VMnGa intermetallic [I4mm], +1.5% strain along [001], no Poisson relaxation by hybrid DFT (HSE06) => density of electronic states g(E) within roughly 0.2 eV on either side of the Fermi level 0.554 states/eV per atom, ⟨v_F⟩ 4.231 10⁵ m/s, energy relative to the unstrained structure 2.364 meV/atom, uniaxial stress (tension positive) 3.732 GPa
InAl3 intermetallic [Cmmm] by DFT (LDA) => density of electronic states g(E) within roughly 0.2 eV on either side of the Fermi level 0.419 states/eV per atom